Simulation summary

Calculations on Zr2RuIn (space group P4/mmm) with HSE06 hybrid DFT (remark: without LO-TO splitting) yield a highest zone-center phonon frequency of 212 cm-1.